[HSE] Au3 In4 (I-43d, #220), Cu_Au center, 1 in 12 (remark: doubtful: it includes the strain energy of another functional's geometry): energy of substitution = 0.65 eV